{"compound": "the reaction CH2C(O)CHC(CH2)O* → CH2C(O)CHC(CH)O* + H* on Ru(10-11)", "method": "r²SCAN+rVV10//rev-vdW-DF2", "remark": "the same calculation in rev-vdW-DF2 missed its lab check", "forward barrier Ea,fwd, referenced to the adsorbed reactant [eV]": 0.87}
{"compound": "bilayer van der Waals heterostructure of HfS2 on GaS in the antiparallel AbbA CbA configuration", "system": "stacking listed bottom to top, anions in uppercase, layers strained to a common in-plane lattice constant", "method": "optB86b-vdW", "remark": "not checked against measurements; sensitive to the choice of valence shells", "total energy relative to the AbbA BaC-stacked bilayer [meV per unit cell]": -14.67, "interlayer gap Δz between the interfacial atomic planes [angstrom]": 3.004}